Calculated properties

formula & symmetry & case & method & result \\
\hline
F$_6$NiRu & P312, trigonal & under uniaxial strain of -3% in the [1-100] direction & MACE-MPA-0 (machine-learned potential) & energy difference ΔE with respect to the unstrained lattice 2.950 meV per atom; uniaxial stress (tension positive) -2.620 GPa \\
Au$_2$InS$_2$Se & Cc, monoclinic & constrained to the Cu$_2$InSeS$_2$ lattice & vdW-DF-cx & N(E) within ~0.4 eV of E$_F$ 0.407 states/eV per atom \\
CCoLa$_2$Mg & P4/mmm, tetragonal & at a pressure of 2 GPa & GGA-PBEsol & N(E) within ~0.2 eV of E$_F$ 0.708 states/eV per atom \\
BeCo2Si & P4/mmm & - & r²SCAN & C$_{13}$ 154.3 GPa; C$_{33}$ 409.8 GPa; C$_{44}$ 164.8 GPa; Poisson's ratio from the Hill-averaged bulk and shear moduli 0.257; longitudinal sound velocity v$_l$ (polycrystalline) 7.857 km/s; transverse acoustic velocity v$_T$ in polycrystalline form 4.493 km/s \\